A neutral O vacancy in Ni3(AsO4)2 (P21/c, monoclinic) was studied in r2SCAN+U, where its change in net magnetic moment per vacancy equals 0.00 μ_B.

Within r2SCAN+rVV10, a neutral S vacancy in BiS2 (C2/m, monoclinic) is found to have a change in net magnetic moment per vacancy of 0.00 μ_B.

A neutral Al vacancy in Al3BC3 (P63cm, hexagonal) was studied in r2SCAN meta-GGA, where its change in net magnetic moment per vacancy equals 1 μ_B.

Within r2SCAN meta-GGA, a neutral Au vacancy in Ca2AuSi3 (Fmmm, orthorhombic) is found to have a change in net magnetic moment per vacancy of 0.00 μ_B.

A neutral O vacancy in BaNd2CuO5 (P4/mbm) was studied in r2SCAN meta-GGA (remark: 4f moments left out), where its change in net magnetic moment per vacancy equals -3.15 μ_B.

A neutral Cu vacancy in chalcopyrite CuGaSe2 was studied in r2SCAN meta-GGA, where its change in net magnetic moment per vacancy equals 0.00 μ_B.

A neutral Ge vacancy in CdGe2I6 (P-31m) was studied in r2SCAN+rVV10, where its change in net magnetic moment per vacancy equals 1.38 μ_B.

Within r2SCAN meta-GGA, a neutral Ni vacancy in Co5Ni7 (P4/mmm, tetragonal) is found to have a change in net magnetic moment per vacancy of -0.33 μ_B.

Within r2SCAN meta-GGA, a neutral Mn vacancy in Mn2Pt5Ga (Cmmm) is found to have a change in net magnetic moment per vacancy of -5.22 μ_B.

A neutral Ca vacancy in Ca2Au3As (Fmmm, orthorhombic) was studied in r2SCAN meta-GGA, where its change in net magnetic moment per vacancy equals 0.00 μ_B.

Within r2SCAN meta-GGA, a neutral Al vacancy in LaPtAl3 (I4mm, tetragonal) is found to have a change in net magnetic moment per vacancy of 0.00 μ_B.

Within r2SCAN meta-GGA, a neutral Mg vacancy in Mg2HgSe3 (Cc, monoclinic) is found to have a change in net magnetic moment per vacancy of 0.00 μ_B.

Within r2SCAN+rVV10, a neutral Cd vacancy in Cd3Te2S (Fdd2) is found to have a change in net magnetic moment per vacancy of 0.00 μ_B.

A neutral Cd vacancy in Cd6SiTe8 (F-43m, cubic) was studied in r2SCAN+rVV10, where its change in net magnetic moment per vacancy equals 0.00 μ_B.

Within r2SCAN meta-GGA, a neutral Ta vacancy in Dy2Ta3Ge4 (P21/c, monoclinic) (remark: 4f moments left out) is found to have a change in net magnetic moment per vacancy of 0.00 μ_B.

Within r2SCAN meta-GGA, a neutral Mn vacancy in Pt2MnAl (I4/mmm, tetragonal) is found to have a change in net magnetic moment per vacancy of -4.29 μ_B.

A neutral Zn vacancy in Zn2Si2As3P (C2, monoclinic) was studied in r2SCAN+rVV10, where its change in net magnetic moment per vacancy equals 0.00 μ_B.

A neutral O vacancy in Bi14CrO24 (P1, triclinic) was studied in r2SCAN meta-GGA, where its change in net magnetic moment per vacancy equals 0.00 μ_B.

A neutral Ir vacancy in NiIr2 (Immm, orthorhombic) was studied in r2SCAN meta-GGA, where its change in net magnetic moment per vacancy equals 0.00 μ_B.

Within GGA-PBEsol, a neutral C vacancy in UNbC2 (R-3m) is found to have a change in net magnetic moment per vacancy of 0.00 μ_B.

A neutral Cu vacancy in AgCuS (Cmcm, orthorhombic) was studied in r2SCAN meta-GGA, where its change in net magnetic moment per vacancy equals 0.00 μ_B.

Within r2SCAN meta-GGA, a neutral Si vacancy in Sr2ZnSi2O7 (P-421m) is found to have a change in net magnetic moment per vacancy of 0.00 μ_B.

A neutral O vacancy in ilmenite-type MgSnO3 (R-3, rhombohedral) was studied in HSE06 hybrid DFT, where its change in net magnetic moment per vacancy equals 0.00 μ_B.

Within r2SCAN meta-GGA, a neutral Se vacancy in In2TeSe (R3m, rhombohedral) is found to have a change in net magnetic moment per vacancy of 0.00 μ_B.